First-principles data

Calculations on RhF5(a) → RhF4(a) + F(a) on RhAl(110)-Al/Rh with r²SCAN+rVV10//rev-vdW-DF2 (remark: the same calculation in rev-vdW-DF2 missed its lab check) yield an energy barrier for the surface reaction from the adsorbed initial state of 0.08 eV.
Calculations on the gas-phase dissociative ionization e⁻ + RuI2(CO) → RuI2⁺ + CO + 2 e⁻ with PBE0-D3(BJ)//ωB97X-D3(BJ) (remark: not checked against measurements; a ground state's spin is unsure) yield a 0 K thermochemical threshold energy of 10.46 eV.